Calculated properties

formula	theory	net magnetization [μB per atom]	measured
epsilon-Fe3C	r²SCAN	1.75	Fe3C (cementite, Pnma): saturation moment per atom 1.2 μB (291 K, average per Fe atom at 18 C)